Computed values

the reaction RhH(CO)4* → RhH(CO)3* + CO* on Rh(111) precovered with 6.0 NH per nm², 1.01 nm² cell by harmonic transition-state theory on optB88-vdW//rev-vdW-DF2 (remark: the same calculation in rev-vdW-DF2 missed its lab check on clean surfaces' barriers; a bond is so stretched that an adsorbate may be little more than its pieces; the layer rearranges into a higher form than its reference, and a lower one may exist; an adsorbed state may be short-lived; it may split as it lands; no saddle, as the path falls straight to the products; may be too fast, as any rise to the separated fragments isn't counted) => log10 of the forward rate constant in s⁻¹ (200 °C) 12.5, log10 of the forward rate constant in s⁻¹ (300 °C) 12.5, log10 of the forward rate constant in s⁻¹ (400 °C) 12.6
loss of one H atom from adsorbed Ir(CH$_2$CHCH$_2$)$_3$ to the Ir(111) surface, leaving Ir(CH$_2$CHCH$_2$)$_2$(CH$_2$CHCH)* and H*, at a NH precoverage of 5.6 per nm², cell cross-section 1.61 nm^2 by harmonic transition-state theory on rev-vdW-DF2 (remark: this method missed its lab check on clean surfaces' barriers; the layer has a lower arrangement that the search missed; the search may have missed a lower arrangement of the layer; may be too fast, as any rise to the separated fragments isn't counted) => log10 of the forward rate constant in s⁻¹ (200 °C) 6.0, log10 of the forward rate constant in s⁻¹ (300 °C) 7.2, log10 of the forward rate constant in s⁻¹ (400 °C) 8.0, log10 of the reaction probability per collision from the gas (300 °C, if the layer doesn't block it) -4.2
(0001) face of wurtzite-structure ZnO after hydroxylation, carrying 5.6 OH bridges per nm², F atom (bonded to Zn of the surface) of reacted ClF3 (split into ClF2 (on O and Zn) and F (on Zn)), areal coverage of 0.92 per square nanometer by r2SCAN ΔSCF on r2SCAN+rVV10 geometries (remark: its lab check passed, but had no case like this; the slab has an unscreened polarization field; the slab's own field lowers the top's lines by roughly 0.2 eV against the substrate's; other products may be lower) => core-level F 1s binding energy (from the vacuum level of the adsorbate-free surface, calibrated to one measured line) 686.74 eV
amorphous In-Ga oxide (In:Ga = 3:1), Ga atom (bonded to 6 O; 2.46 Å from the defect) at interstitial H (charge +1; as a hydroxyl; nearest metals Ga at 2.5 Å, In at 2.5 Å, Ga at 2.7 Å, In at 2.7 Å and Ga at 3.0 Å) by r2SCAN (remark: not checked against measurements; a learned potential made the glass; includes a lasting rearrangement of the glass; without the cell's charged background, about 0.2 eV higher per unit of positive charge; with the core hole its sign may differ) => initial-state Ga 1s binding-energy shift (relative to its element's mean in the defect-free film) -0.11 eV, initial-state Ga 1s binding-energy shift (relative to the same atom without the defect) -0.13 eV
AlN, titanium-magnesium pair (TiAl–MgAl), charge +1, spin 1/2, about Cs symmetry, nucleus: Al with 4 N at 1.87 to 1.91 Å, 1.91 Å from the atom with the most spin by HSE06 (remark: the isotropic part lacks core polarization) => isotropic ²⁷Al hyperfine coupling a -27.0 MHz, axial ²⁷Al hyperfine coupling b (A∥ = a + 2b) 1.24 MHz
alpha-Al2O3 (R-3c), Ca on Al's site, charge +2, spin 3/2, about C3 symmetry, nucleus: O with 4 Al at 1.85 to 1.99 Å, 2.65 Å from the atom with the most spin, mean of 3 alike by DD-PBE0 on HSE06 geometries (remark: the ground state is unsure) => isotropic ¹⁷O hyperfine coupling a -0.91 MHz, axial ¹⁷O hyperfine coupling b (A∥ = a + 2b) -1.12 MHz, quadrupole coupling eQVzz/h of ¹⁷O 2.21 MHz, net spin on the atom (in its Voronoi cell) 0.017 electrons
the aqueous cleavage of the Zr-N bond of ZrF3-NH2 (a cluster model of the oxidised surface of a nitride of Zr) by water, 3 further explicit waters, in pure water, hydrolysis by LC-ωPBE-D3(BJ)/SMD//B3LYP-D4 (remark: this method missed its lab check; the metal has fewer neighbors than in many solids, so may react far more easily than its film; the metal may hold too few waters; ωB97M-V's barriers on metals are below measured ones) => Gibbs energy barrier at 25 °C (largest rise from the reactants or any minimum reached first) 52.9 kJ/mol, log10 of the Eyring rate per bond in s⁻¹ (25 °C, in pure water) 3.5
V_N near the interfaces of SiO$_2$ on polar-terminated Al$_{0.25}$Ga$_{0.75}$N, 5.9 Å deep in Al$_{0.25}$Ga$_{0.75}$N from interface 2, the N-polar (000$\bar{1}$) face of Al$_{0.25}$Ga$_{0.75}$N in contact with SiO$_2$, coordinated by 2 Al and 2 Ga by r2SCAN (remark: one site in one model; one charge is only metastable; the same calculation in HSE06 missed its lab check) => transition level above valence band of Al0.25Ga0.75N (0/-1) 2.92 eV
surface-fluorinated ($\bar{1}$11)-oriented monoclinic HfO$_2$ (fluorine areal density 18.3 nm⁻²), C atom (bonded to H and 2 C, and to Hf of the surface) of intact adsorbed MgCp2, areal coverage of 0.76 per square nanometer by r2SCAN on r2SCAN+rVV10 geometries (remark: the surface is metastable, as it has a lower form; partly dissociated, with a bond stretched by over 18%; a bond of the surface opens) => Bader charge of C (ground state) -0.38 e, Bader charge of C (with the core hole, counting its charge) -1.34 e, adsorbate's gain of Bader electrons with the core hole (which overstates the charge transfer) 0.24
Si(001)-(2×1):H surface (termination intact outside the sites involved), band of the umbrella of CH3 bonded to Si (one mode per cell) at the reacting site after the step SiH3CH3(g) → SiH3* + CH3* (at the two atoms of one dimer (bare Si and bare Ge)), supercell cross-section 2.4 nm² by rev-vdW-DF2 (remark: not checked against measurements; the product may have lower forms) => infrared intensity (per cell, field normal to the surface) 5.5 km/mol
rutile GeO$_2$, substitutional yttrium impurity at the germanium site (YGe), charge 0, spin 1/2, about Cs symmetry, nucleus: Ge with 6 O at 1.79 to 1.93 Å, 1.93 Å from the atom with the most spin by HSE06 (remark: the isotropic part lacks core polarization) => principal ⁷³Ge hyperfine value (smallest in size) 6.77 MHz, principal ⁷³Ge hyperfine value (middle in size) 7.21 MHz, principal ⁷³Ge hyperfine value (largest in size) 7.66 MHz
amorphous In-Ga-Zn oxide (In:Ga:Zn = 4:2:3), In atom (bonded to 6 O; to 5 O without the defect; 3.93 Å from the defect) at an O vacancy with one H 2.7 Å away (charge -1; as H on metal; the missing O was bonded to 1 In, 1 Ga and 1 Zn; the metals nearest to the vacant site are Zn at 1.8 Å, In at 1.8 Å, In at 2.8 Å, In at 2.9 Å and Ga at 3.1 Å) by r2SCAN (remark: such values missed their lab check, which had only other elements; a learned potential made the glass; metals trap two of the electrons, and in HSE06 such forms are almost never as stable as charge +1) => quadrupole coupling C_Q of ¹¹⁵In -133 MHz, field-gradient asymmetry η 0.45
amorphous SiO$_2$ with a monoclinic HfO$_2$(001) overlayer, interstitial H (charge +1; 3.3 Å into the amorphous SiO2 from the interface; nearest its centre are H at 0.0 Å, O at 1.0 Å and O at 2.2 Å) in a stack by PBEsol on HSE06 geometries (remark: atoms' shifts narrowly missed their lab check; one small model of the interface) => initial-state O 1s binding-energy shift caused by the defect (one atom 3.3 Å from the defect's centre, the lower in value of 2 sorts there) 0.69 eV, initial-state O 1s binding-energy shift caused by the defect (one atom 3.3 Å from the defect's centre, the higher in value of 2 sorts there) 0.95 eV, initial-state O 1s binding-energy shift caused by the defect (one atom 3.4 Å from the defect's centre) 0.37 eV, initial-state O 1s binding-energy shift caused by the defect (one atom 3.6 Å from the defect's centre, the lower in value of 2 sorts there) 0.37 eV, initial-state O 1s binding-energy shift caused by the defect (one atom 3.6 Å from the defect's centre, the higher in value of 2 sorts there) 0.68 eV, initial-state O 1s binding-energy shift caused by the defect (one atom 3.7 Å from the defect's centre) 0.40 eV
amorphous mixed oxide of indium, gallium and zinc in the atomic proportions 5:1:3, In atom (bonded to 6 O; 3.27 Å from the defect) at interstitial H (charge -1; as H on metal; nearest metals Zn at 1.7 Å, In at 1.9 Å, In at 2.7 Å, In at 3.3 Å and Ga at 3.3 Å) by r2SCAN (remark: not checked against measurements; a learned potential made the glass; usually not the lowest form at this charge; without the cell's charged background, about 0.2 eV higher per unit of positive charge; with the core hole its sign may differ) => initial-state In 1s binding-energy shift (relative to its element's mean in the defect-free film) -0.51 eV, initial-state In 1s binding-energy shift (relative to the same atom without the defect) -0.06 eV
reaction [Zr(OH)$_4$(H$_2$O)$_2$] + C$_4$H$_7$NO$_4$ ⇌ [Zr(C$_4$H$_5$NO$_4$)(OH)$_2$(H$_2$O)$_2$] + 2 H$_2$O in aqueous solution, ligand, in any protonation state: L-aspartate by ωB97M-V/C-PCM//B3LYP-D4 with no outer waters (remark: not checked against measurements, and ωB97M-V/SMD's mean absolute error on binding constants is 9.3 log units) => log10 of the equilibrium constant at 25 °C 9.2
bare β-Si3N4(0001), Si atom (bonded to 3 Cl and Si, and to N of the surface; one of 2 alike) of intact adsorbed Si2Cl6, coverage 0.67 per nm² by HSE06 ΔSCF on r2SCAN+rVV10 geometries (remark: its lab check passed, but had no case like this; the surface is metastable, as it has a lower form; partly dissociated, with a bond stretched by over 18%; at best metastable, as a reacted form is lower) => core-level Si 2p3/2 binding energy (from the vacuum level of the adsorbate-free surface, calibrated to one measured line) 107.87 eV, core-level Si 2p3/2 binding-energy shift (relative to the substrate's own line) 1.06 eV